Task: estimate the r²SCAN on HSE06 geometries result for Al on Si's site next to Au on Si's site in diamond cubic Si (Fd-3m) (charge -1, spin 1/2, about Cs symmetry, nucleus: Si with 4 Si at 2.36 Å, 3.82 Å from the atom with the most spin, mean of 2 alike).
Answer: net spin on the atom (in its Voronoi cell) 0.032 electrons

Q: What does r²SCAN on HSE06 geometries give for a sulfur-for-oxygen substitution in m-HfO₂ (charge +3, spin 1/2, on the O site with 3 Hf at a mean 2.08 Å, about C1 symmetry, nucleus: Hf with 7 O at 2.02 to 2.24 Å and 1 S at 3.23 Å, 3.23 Å from the atom with the most spin) (remark: this charge is never the stable one)?
A: The net spin on the atom (in its Voronoi cell) is 0.004 electrons.

Q: What does r²SCAN on HSE06 geometries give for a fluorine-for-carbon substitution adjacent to fluorine in an interstitial position in 4H-SiC (4H polytype, charge +1, spin 1/2, on the quasi-cubic site of C, about C1 symmetry, nucleus: Si with 4 C at 1.89 to 1.91 Å, 3.26 Å from the atom with the most spin) (remark: probably depends on the cell's size)?
A: The net spin on the atom (in its Voronoi cell) is 0.018 electrons.